Formula & Symmetry & Theory & Volume per atom [Å3/atom] \\
\hline
Sr2Pt6GaB & R-3m & r2SCAN & 18.5 \\